Computed values

Within PBE, the point defect O_N (site 3 of 4) in AlSc5N6 (P2/m, monoclinic) (on 1 of 12 sublattice sites) (remark: doubtful: it includes the strain energy of another functional's geometry) is found to have a ΔE_sub of -3.00 eV.

Within PBEsol, Nb substituting for Ti in half-Heusler TiNiSn (F-43m) (1 in 8) is found to have a ΔE_sub of 0.91 eV.

Within PBEsol, the point defect Ti_Sc (site 3 of 3) in GaSc5N6 (P-3m1, trigonal) (on 1 of 20 sublattice sites) (remark: doubtful) is found to have a ΔE_sub of -0.01 eV.

The point defect Cl_O in In2La6CO (P4/mmm, tetragonal) (on 1 of 4 sublattice sites) was studied in SevenNet-l3i5 (machine-learned potential), where its ΔE_sub equals 2.50 eV.

Within rVV10, the point defect I_Te in ZrHfSe2Te2 (P2/m, monoclinic) (on 1 of 8 sublattice sites) is found to have a ΔE_sub of -0.65 eV.

The point defect Zn_Al (next to 5 Al and 6 Cu) in CuAl (P-1, triclinic) (on 1 of 15 sublattice sites) was studied in PBEsol, where its ΔE_sub equals 0.22 eV.

Within r2SCAN, the point defect N_B in perovskite-type Rh3LaB (on 1 of 8 sublattice sites) is found to have a ΔE_sub of 1.70 eV.

The point defect Ta_Mo in MoWO6 (P4mm, tetragonal) (on 1 of 4 sublattice sites) was studied in PBEsol, where its ΔE_sub equals -1.28 eV.

Within WC, the point defect Cl_Se in Cu3Se2 (Cm, monoclinic) (on 1 of 12 sublattice sites) (remark: doubtful: it includes the strain energy of another functional's geometry) is found to have a ΔE_sub of -0.15 eV.

Within rev-vdW-DF2, Mg substituting for Sb in ScGe2SbTe5 (P3m1) (1 in 4) (remark: doubtful) is found to have a ΔE_sub of -1.24 eV.

The point defect Ge_Ga in GaIn2P3 (I-4m2, tetragonal) ((001) biaxial strain ε∥ = -1% (ordered-cell indexing), 1 of 5 sublattice sites) was studied in PW91 (remark: doubtful: it includes the strain energy of another functional's geometry), where its ΔE_sub equals 1.55 eV.

The point defect W_Sc in ScSrB4C4 (P4/m, tetragonal) (on 1 of 4 sublattice sites) was studied in optB88-vdW (remark: doubtful: it includes the strain energy of another functional's geometry), where its ΔE_sub equals 4.93 eV.